- CuFeF5 (space group P-1, #2): hybrid DFT (HSE06) calculated band-gap energy 5.03 eV
- KPuBr4 (space group C2/m, #12): hybrid DFT (HSE06) calculated band-gap energy 3.04 eV
- Zn2WMoN4 (space group P-6m2, #187): hybrid DFT (HSE06) calculated band-gap energy 0.92 eV
- MnSc2HfS6 (space group R3): hybrid DFT (HSE06) calculated band-gap energy 2.45 eV